When Sc<sub>5</sub>Ni<sub>4</sub>Ru in P4/mmm is calculated with DFT-r2SCAN, the Bader volume averaged over Sc sites is 10.7 Å^3, the Bader volume averaged over Ni sites is 20.3 Å^3 and the Bader volume averaged over Ru sites is 22.8 Å^3.
When Na<sub>3</sub>Mg<sub>2</sub>CoO<sub>6</sub> in C2/m is calculated with r2SCAN+U, the Bader volume averaged over Na sites is 7.6 Å^3, the Bader volume averaged over Mg sites is 4.5 Å^3, the Bader volume averaged over Co sites is 6.7 Å^3 and the Bader volume averaged over O sites is 14.0 Å^3.
We ran DFT-r2SCAN on Sr<sub>2</sub>AgGaN in P2<sub>1</sub>/m and found that its Bader volume averaged over Sr sites is 20.6 Å^3, its Bader volume averaged over Ag sites is 38.2 Å^3, its Bader volume averaged over Ga sites is 22.1 Å^3 and its Bader volume averaged over N sites is 19.8 Å^3.
When TaFeNiIr in Pmmm is calculated with DFT-r2SCAN, the Bader volume averaged over Ta sites is 12.4 Å^3, the Bader volume averaged over Fe sites is 11.0 Å^3, the Bader volume averaged over Ni sites is 11.6 Å^3 and the Bader volume averaged over Ir sites is 18.3 Å^3.
When Li<sub>2</sub>MgUS<sub>4</sub> in P2/m is calculated with DFT-r2SCAN, the Bader volume averaged over Li sites is 3.9 Å^3, the Bader volume averaged over Mg sites is 5.9 Å^3, the Bader volume averaged over U sites is 19.0 Å^3 and the Bader volume averaged over S sites is 30.7 Å^3.
When Tl<sub>5</sub>AuCl<sub>8</sub> in I-4 is calculated with r2SCAN+rVV10, the Bader volume averaged over Tl sites is 30.9 Å^3, the Bader volume averaged over Au sites is 21.3 Å^3 and the Bader volume averaged over Cl sites is 28.4 Å^3.
We ran DFT-r2SCAN on NbON in Fdd2 and found that its Bader volume averaged over Nb sites is 9.2 Å^3, its Bader volume averaged over O sites is 11.9 Å^3 and its Bader volume averaged over N sites is 11.3 Å^3.
When CaNiPdGa<sub>2</sub> in I-4m2 is calculated with DFT-r2SCAN, the Bader volume averaged over Ca sites is 13.7 Å^3, the Bader volume averaged over Ni sites is 16.1 Å^3, the Bader volume averaged over Pd sites is 21.1 Å^3 and the Bader volume averaged over Ga sites is 18.5 Å^3.
We ran DFT-r2SCAN on Th7Rh3 in P63mc and found that its Bader volume averaged over Th sites is 27.8 Å^3 and its Bader volume averaged over Rh sites is 26.0 Å^3.
We ran r2SCAN+rVV10 on Sr<sub>2</sub>CaInO in P4/mmm and found that its Bader volume averaged over Sr sites is 20.7 Å^3, its Bader volume averaged over Ca sites is 15.9 Å^3, its Bader volume averaged over In sites is 56.1 Å^3 and its Bader volume averaged over O sites is 17.2 Å^3.
We ran DFT-r2SCAN on ScMg<sub>2</sub>Au<sub>6</sub> in C2/c and found that its Bader volume averaged over Sc sites is 10.2 Å^3, its Bader volume averaged over Mg sites is 5.7 Å^3 and its Bader volume averaged over Au sites is 23.2 Å^3.
When Ru2CrGa in P4/mmm is calculated with DFT-r2SCAN, the Bader volume averaged over Ru sites is 16.3 Å^3, the Bader volume averaged over Cr sites is 9.4 Å^3 and the Bader volume averaged over Ga sites is 10.9 Å^3.